Q: What does DFT (r2SCAN) give for Cu2BeGeSe4 in I-42m?
A: The shear elastic modulus is 35 GPa and the Young modulus is 90 GPa.

Q: What does r2SCAN+rVV10 give for CaHg$_2$Se$_2$S in #36?
A: The shear elastic modulus is 12 GPa and the Young modulus is 33 GPa.